With DD-PBE0 on HSE06 geometries, we obtain for the (V_N + Zr_Al) complex in wurtzite AlN (No. 186) (charge +1, spin 1/2, about Cs symmetry, nucleus: N with 4 Al at 1.88 to 1.89 Å, 3.7 Å from the atom with the most spin, mean of 2 alike) an isotropic ¹⁴N hyperfine coupling a of 8.85 MHz, an axial ¹⁴N hyperfine coupling b (A∥ = a + 2b) of 1.44 MHz, a quadrupole coupling eQVzz/h of ¹⁴N of 0.20 MHz and a net spin on the atom (in its Voronoi cell) of 0.030 electrons. Calculations on the (P_N + F_N) complex in wurtzite GaN (No. 186) (charge +1, spin 1/2, about C1 symmetry, nucleus: N with 4 Ga at 1.92 to 1.96 Å, 3.43 Å from the atom with the most spin, mean of 2 alike) with r²SCAN on HSE06 geometries (remark: this charge is never the stable one; in a test radical the isotropic part was over 25% off the all-electron value) yield an isotropic ¹⁴N hyperfine coupling a of 20.6 MHz and an axial ¹⁴N hyperfine coupling b (A∥ = a + 2b) of 2.97 MHz. Calculations on C on N's site next to S on N's site in BN (F-43m) (charge +1, spin 1/2, about Cs symmetry, nucleus: N with 4 B at 1.55 to 1.58 Å, 2.56 Å from the atom with the most spin) with HSE06 yield an isotropic ¹⁴N hyperfine coupling a of 7.76 MHz, an axial ¹⁴N hyperfine coupling b (A∥ = a + 2b) of 4.10 MHz, a quadrupole coupling eQVzz/h of ¹⁴N of 0.52 MHz, a field-gradient asymmetry η of 0.68, a net spin on the atom (in its Voronoi cell) of 0.063 electrons and a net s spin on the atom (in its PAW sphere) of 0.004 electrons. With HSE06, we obtain for the (Ti_Si + Al_Si) complex in β-Si3N4 (No. 176) (charge 0, spin 1/2, about C1 symmetry, nucleus: N with 3 Si at 1.74 to 1.76 Å, 2.86 Å from the atom with the most spin) an isotropic ¹⁴N hyperfine coupling a of 5.72 MHz, an axial ¹⁴N hyperfine coupling b (A∥ = a + 2b) of 5.35 MHz, a quadrupole coupling eQVzz/h of ¹⁴N of -1.43 MHz, a field-gradient asymmetry η of 0.06, a net spin on the atom (in its Voronoi cell) of 0.093 electrons and a net s spin on the atom (in its PAW sphere) of 0.003 electrons.